{"compound": "baddeleyite-type HfO2", "system": "As_{O}, O site with Hf coordination number 3 and average bond distance 2.08 Å, supercell moment 1 μB for charge +2, 0 μB for charge +1, metastable atomic arrangement for charge +1", "method": "r2SCAN", "remark": "it has rearranged away from the named sites; one charge is never the lowest (negative U); the host also self-traps holes; such barriers missed their lab check, and real ones can be far lower", "classical capture barrier from the configuration-coordinate curves (hole capture at charge +1) [eV]": 0.43, "Marcus capture barrier (hole capture at charge +1) [eV]": 0.37}
{"compound": "4H-SiC", "system": "Co_{Si}, h configuration on the Si sublattice, M(q = 0) = 3 μ_B, M(q = -1) = 4 μ_B, with the q = 0 state metastable", "method": "HISS", "remark": "the spin is unsure; from an extrapolated curve; such barriers missed their lab check, and real ones can be far lower", "classical capture barrier from the configuration-coordinate curves (hole capture at charge -1) [eV]": 0.46}
{"compound": "α-quartz SiO2", "system": "Va_{O}, μ_tot(q = +1) = 1 μB, μ_tot(q = 0) = 0 μB, q = 0 in a metastable atomic configuration", "method": "DD-r2SCAN", "remark": "one charge is never the lowest (negative U); such barriers missed their lab check, and real ones can be far lower", "classical capture barrier from the configuration-coordinate curves (electron capture at charge +1) [eV]": 0.85, "Marcus capture barrier (electron capture at charge +1) [eV]": 0.67}
{"compound": "c-Si", "system": "Va_{Si}–As_{Si}, M_tot = 0 μ_B at q = +1, M_tot = 1 μ_B at q = 0", "method": "HSE06", "remark": "such barriers missed their lab check, and real ones can be far lower", "classical capture barrier from the configuration-coordinate curves (hole capture at charge 0) [eV]": 0.01, "Marcus capture barrier (hole capture at charge 0) [eV]": 0.00}
{"compound": "beta-Si3N4", "space_group": "P63/m", "system": "Mg on Si's site, net spin 1 μB at charge -1 and 0 μB at charge -2", "method": "DD-r2SCAN", "remark": "from an extrapolated curve; such barriers missed their lab check, and real ones can be far lower", "classical capture barrier from the configuration-coordinate curves (hole capture at charge -2) [eV]": 0.44}
{"compound": "InGaZnO4", "space_group": "P2/m", "system": "Os on Ga's site, with its cations ordered, net spin 1 μB at charge +2 and 0 μB at charge +1", "method": "HSE06", "remark": "the spin is unsure; from an extrapolated curve; such barriers missed their lab check, and real ones can be far lower", "classical capture barrier from the configuration-coordinate curves (hole capture at charge +1) [eV]": 0.33}
{"compound": "beta-Ga2O3", "system": "N_{O}, O site with Ga coordination number 3 and average bond distance 1.87 Å, supercell moment 1 μB for charge 0, 0 μB for charge -1, metastable atomic arrangement for charge -1", "method": "HSE06", "remark": "the host also self-traps holes; such barriers missed their lab check, and real ones can be far lower", "classical capture barrier from the configuration-coordinate curves (hole capture at charge -1) [eV]": 0.94, "Marcus capture barrier (hole capture at charge -1) [eV]": 0.78}
{"compound": "hexagonal GaN", "system": "Ge_{N}, M_tot = 2 μ_B at q = +1, M_tot = 1 μ_B at q = 0", "method": "HSE06", "remark": "from an extrapolated curve; such barriers missed their lab check, and real ones can be far lower", "classical capture barrier from the configuration-coordinate curves (electron capture at charge +1) [eV]": 0.76, "classical capture barrier from the configuration-coordinate curves (hole capture at charge 0) [eV]": 0.35}